{"compound": "CH4* → CH3* + H* on Al/Ir-terminated IrAl(110)", "method": "rev-vdW-DF2", "remark": "this method missed its lab check", "forward barrier Ea,fwd, referenced to the adsorbed reactant [eV]": 0.64, "ETS relative to the gas-phase reactant [eV]": 0.52}
{"compound": "gas-phase reaction Al(OEt)3 → AlH(OEt)2 + MeCHO", "method": "PBE0-D3(BJ)", "remark": "not checked against measurements", "reaction enthalpy ΔHr at T = 298 K [kJ mol⁻¹]": 188.5, "entropy of reaction at 298 K and 1 bar [J/(mol K)]": 178}
{"compound": "amorphous In-Zn-O with In:Zn = 1:2", "system": "O atom (bonded to 1 In and 2 Zn at 1.84 to 2.05 Å), defect-free quenched configuration #1", "method": "DFT (r2SCAN)", "remark": "such values missed their lab check; a learned potential made the glass", "electric quadrupole coupling constant C_Q of the O-17 nucleus [MHz]": 4.78, "η (EFG)": 0.44}
{"compound": "Si", "space_group": "P63/mmc", "system": "In_Si at the (0001) I3 (T2) stacking fault, q = -1", "method": "r²SCAN (VASP)", "indium Bader net charge at the nearest site to the fault plane [e]": 0.2, "minimum In–Si separation for the site nearest the fault plane [Å]": 2.507, "off-center displacement of In at the site closest to the fault plane [Å]": 0.02, "indium Bader net charge away from the fault (bulk-like site) [e]": 0.2, "shortest In–Si bond length far from the fault [Å]": 2.515, "In off-site displacement (far from the fault plane) [Å]": 0.01}
{"compound": "amorphous Si3N4 with 4.3 NH2 and 4.3 NH per 100 Å² of surface", "system": "reaction N-H* + Ru(EtCp)(dmpd) → N-Ru(dmpd)* + EtCpH (Ru(EtCp)(dmpd) = (2,4-dimethylpentadienyl)(ethylcyclopentadienyl)ruthenium) at a full inhibitor layer of butanal (bound by butanal → C4H8O*; 0.9 per nm²), surface cell area 1.16 nm²", "method": "r²SCAN+rVV10", "remark": "one patch of a glass that a learned potential made; the slab has a lower form", "TS bond length of the reacting H–C pair [Å]": 1.26, "TS bond length of the reacting Ru–N pair [Å]": 2.18, "TS bond length of the reacting N–H pair [Å]": 1.45, "reacting Ru-C distance at the transition state, shortest of 5 [Å]": 2.16, "longest of the 5 reacting Ru–C distances at the transition state [Å]": 3.19}
{"compound": "GaN", "system": "vacancy–H complex (V_Ga–H_i), charge -1, C1 but nearly Cs symmetry, local vibrational mode: the 2nd highest of 4, a bend or wag of H across its bond to N", "method": "DFT (r2SCAN)", "Δω_harm (H→D at the defect) [cm-1]": -261.7, "harmonic H/D frequency ratio with the defect's H replaced by D": 1.331, "harmonic ¹⁴N → ¹⁵N isotope shift for an N atom 1.03 Å from the defect H atom [cm-1]": -2.3}
{"compound": "amorphous SiO2 with 4.1 OH per nm²", "system": "reaction [C2HN3]H* + RuO4 → [C2HN3]ORuO2(OH)* at a full inhibitor layer of 1,2,4-triazole (bound by triazole + OH* → C2H2N3* + H2O; 3.4 per nm²), 1.45 nm² cell, gas at 10 Pa", "method": "transition-state theory on HSE06-D3(BJ)//r²SCAN+rVV10", "remark": "not checked against measurements; one patch of a glass that a learned potential made; the slab has a lower form; with estimated vibrations", "log10(net TOF / s⁻¹) at 150 °C, without competing reactions": -7.4, "log10(net TOF / s⁻¹) at 250 °C, without competing reactions": -5.9, "log10(net TOF / s⁻¹) at 350 °C, without competing reactions": -4.9}
{"compound": "non-crystalline Al2O3 with 7.2 surface OH groups per square nanometer", "system": "reaction O-[C3H9Si]* + Hf(NMe2)4 → O-Hf(NMe2)3* + [C3H9Si]NMe2 (Hf(NMe2)4 = tetrakis(dimethylamido)hafnium) at a full inhibitor layer of (dimethylamino)trimethylsilane (bound by SiMe3(NMe2) + H* → SiC3H9* + C2H7N; 2.7 per nm²), 1.11 nm² supercell, gas pressure 10 Pa", "method": "transition-state theory on optB88-vdW//r²SCAN+rVV10", "remark": "not checked against measurements; from a constrained structure, not a true saddle; one patch of a glass that a learned potential made; the slab has a lower form; the true top may be higher; with estimated vibrations", "log10(net TOF / s⁻¹) at 150 °C, without competing reactions": -21.4, "log10(net TOF / s⁻¹) at 250 °C, without competing reactions": -18.3, "log10(net TOF / s⁻¹) at 350 °C, without competing reactions": -16.2}
{"compound": "clean W(110) surface", "system": "reaction Hf(NMe2)4 → Hf(NMe2)3* + NMe2* (Hf(NMe2)4 = tetrakis(dimethylamido)hafnium) at a full inhibitor layer of trimethoxy(propyl)silane (bound by Si(nPr)(OMe)3 → SiC5H13O2* + CH2O* + ½ H2; 2.0 per nm²), 1.48 nm² supercell, gas pressure 10 Pa", "method": "transition-state theory on optB88-vdW//r²SCAN+rVV10", "remark": "not checked against measurements; the inhibitors move aside, over an unknown barrier; the product can fall back, so it assumes a further step that takes 1 s; with estimated vibrations", "log10(net TOF / s⁻¹) at 150 °C, without competing reactions": -16.3, "log10(net TOF / s⁻¹) at 250 °C, without competing reactions": -16.9, "log10(net TOF / s⁻¹) at 350 °C, without competing reactions": -17.3}
{"compound": "non-crystalline HfO2 with 6.7 surface OH groups per square nanometer", "system": "reaction [C2H5O]* + HfCp(NMe2)3 → NMe2* + [C2H5O]Hf(C5H5)(NMe2)2 (HfCp(NMe2)3 = (cyclopentadienyl)tris(dimethylamido)hafnium) at a full inhibitor layer of ethanol (bound by EtOH + OH* → C2H5O* + H2O; 5.9 per nm²), surface cell area 1.19 nm²", "method": "ωB97M-V//r²SCAN+rVV10", "remark": "not checked against measurements; a higher saddle may lie on the way; from a constrained structure, not a true saddle; one patch of a glass that a learned potential made; the constraint may raise the top", "ETS relative to the separated reactants [eV]": 2.22, "ETS − EIS, with the adsorbed state as initial state (IS) [eV]": 3.11}
{"compound": "Al3Sc", "space_group": "Pm-3m", "system": "Ti-on-Al substitution", "method": "RPBE + defect scattering theory", "remark": "not checked against measurements; it's magnetic in only some functionals", "Δρ0/c in the dilute limit [μΩ cm per at.%]": 17.4}
{"compound": "S solute at the fcc Ir Σ7 (321)[-111] STGB", "system": "solute in place of Ir, solute density per area 1.21 nm⁻²", "method": "r²SCAN + Landauer transport", "remark": "this method missed its lab check on pure metals' clean boundaries; may not be converged", "added area-specific resistance vs. the undoped boundary [fΩ m²]": 0.010, "area-normalized resistance [fΩ m²]": 0.765, "mean reflection coefficient for electrons [%]": 60.5, "Landauer conductance divided by cross-sectional area [×10¹⁵ S/m²]": 0.7907}
{"compound": "aqueous conversion of [Sn(C2O4)(H2O)2] (distorted seesaw, singlet, ligand bound by 2 carboxyl O) to [Sn(C2O4)(H2O)] (trigonal pyramidal, singlet, ligand bound by 2 carboxyl O)", "system": "balanced by liquid water; ligand, in any protonation state: oxalate", "method": "r²SCAN-D4/SMD//B3LYP-D4 with no outer waters", "remark": "not checked against measurements", "standard Gibbs energy difference (products − reactants) at 25 °C [kJ mol⁻¹]": 6.0}
{"compound": "gas-phase reaction MoH2(EtCp)2 → Mo(EtCp)2 + H2", "method": "ωB97M(2)//PBE0-D3(BJ)", "remark": "not checked against measurements", "reaction enthalpy ΔrH at T = 298 K [kJ mol⁻¹]": 135.5}
{"compound": "V_O defect in the interface region of a-Al2O3 on a-InGa3Zn2O8", "system": "1.2 Å into the amorphous Al2O3 from interface 1, total charge 0, reaction: the O vacancy + H2 → 2 H on its cations", "method": "r²SCAN + harmonic transition-state theory", "remark": "one path at one site in one model; the products have a lower arrangement; only H's modes are counted; no tunnelling; not checked against measurements", "KIE (kH/kD) of the reverse reaction at 125 °C": 1.2, "KIE (kH/kD) of the reverse reaction at 400 °C": 1.2}
{"compound": "a-InGaZnO (In:Ga:Zn = 1:1:2)", "system": "O atom (bonded to 2 In, 1 Ga and 1 Zn; 2.96 Å from the defect) at an O vacancy holding one H (charge +1; as H on metal; the missing O was bonded to 1 Ga and 2 Zn; nearest metals Zn at 1.7 Å, Zn at 1.8 Å, Ga at 2.6 Å, Zn at 3.1 Å and Ga at 3.2 Å)", "method": "DFT (r2SCAN)", "remark": "not checked against measurements; a learned potential made the glass; without the cell's charged background, about 0.2 eV higher per unit of positive charge; with the core hole its sign may differ", "O 1s BE shift (initial state only) vs. mean O BE of the defect-free film [eV]": 0.12, "initial-state chemical shift of the O 1s XPS binding energy from the same atom's defect-free value [eV]": 0.13}
{"compound": "H3PO4-promoted aqueous hydrolysis of the Si-Si bond of Si(OH)3-SiH3 (Si cluster model)", "system": "3 added explicit waters, c(etchant) = 1 mol/L, along the associative path", "method": "r²SCAN-D4/SMD//B3LYP-D4", "remark": "this method missed its lab check; the change with temperature is unreliable", "log10(k_Eyring/s⁻¹) per bond at 80 °C with 1 mol/L etchant": -2.8, "log10(k_Eyring/s⁻¹) per bond at 160 °C with 1 mol/L etchant": -1.7}
{"compound": "loss of one H atom from adsorbed CH3NCHO to the Cu(111) surface, leaving CH3NCO* and H*", "method": "optB88-vdW//rev-vdW-DF2", "remark": "the same calculation in rev-vdW-DF2 missed its lab check", "forward barrier Ea,fwd, referenced to the adsorbed reactant [eV]": 1.42}
{"compound": "adsorbed tungsten atom on freestanding single-layer WSe2 (2H phase) under a biaxial tensile strain of 2%", "method": "dielectric-dependent range-separated hybrid r²SCAN", "thermodynamically stable charge state with the Fermi level at mid-gap [e]": 0.00, "highest accessible stable charge state q [e]": 1, "lowest stable charge state [e]": -1}
{"compound": "SnF4(001)", "system": "reaction Sn* + 4 F* + 4 Al(CH3)3(g) → Sn vacancy + Sn(CH3)4(g) + 4 AlF(CH3)2(g) at a top Sn atom (originally bonded to 6 F), 1.65 nm² cell", "method": "ωB97M-V//r²SCAN+rVV10", "remark": "r2SCAN+rVV10 missed its lab check on which materials etch", "overall reaction energy per removed atom [eV]": -1.24}
{"compound": "rupture of the Si–N linkage of the Si(OH)2-NH moiety in a ring-shaped silicon nitride model cluster, Si(OH)2NH(SiH2NH)3, by the HF2⁻ ion in water", "system": "3 added explicit waters, c(etchant) = 1 mol/L, along the associative path", "method": "ωB97M-V/SMD//B3LYP-D4", "remark": "this method missed its lab check", "ΔE_elec of the reactant complex vs. separated reactants [kJ mol⁻¹]": -51.3, "TS1 electronic energy relative to the free reactants (Si-F bond forms) [kJ mol⁻¹]": -38.6, "electronic energy of adduct IM1 with respect to the separated reactants [kJ mol⁻¹]": -50.5, "electronic energy of TS2 (2 H transfers) relative to the separated reactants [kJ mol⁻¹]": -21.7, "relative electronic energy of the second intermediate (adduct, separated reactants set to zero) [kJ mol⁻¹]": -71.3, "relative electronic energy of intermediate 3 (adduct, separated reactants as zero) [kJ mol⁻¹]": -71.2}
{"compound": "monoclinic As2Se3", "space_group": "P21/c", "system": "In on As's site, on the 4e site with 3 Se neighbours at a mean 2.42 Å", "method": "r²SCAN+rVV10 with HSE06 band edges", "remark": "a lower state may be missing; a charge may not be stable", "zero-phonon energy for hole capture at a centre of charge -1 [eV]": 1.73, "lattice relaxation energy for hole capture by the -1 charge state [eV]": 0.47, "mean phonon energy of the q → q + 1 hole-capture transition with q = -1 [meV]": 13, "lower limit of the Huang-Rhys parameter for hole capture at q = -1": 36.2, "classical barrier height Eb for nonradiative h⁺ capture at q = -1 [eV]": 0.86, "emission linewidth at 300 K for hole capture by the -1 charge state [eV]": 0.37}
{"compound": "Ta_Li at the 180° (11-20) DW in R3c-LiTaO3", "system": "Y-type wall, q = +4, defect at (0.25, 0.25, 0.25) in the rhombohedral cell of the paraelectric parent, 81 Å² of wall per defect", "method": "LDA on r²SCAN+rVV10 geometries", "remark": "not checked against measurements; the periodic cell distorts the wall's potential step; uncorrected for its images' field, which can attract the wall", "defect–domain-wall binding energy (positive = attractive) [eV]": 0.034, "abs(E_domain 1 − E_domain 2) of the defect [eV]": 0.001}
{"compound": "AlMe3 adsorbed on AlN(0001), with three F for every four top Al atoms", "system": "coverage 1.00 per nm², intact", "method": "rev-vdW-DF2//r²SCAN+rVV10", "remark": "not checked against measurements; the slab has an unscreened polarization field; a bond of the surface opens", "adsorption energy referenced to half a gas-phase Al2Me6 dimer [eV]": -2.42}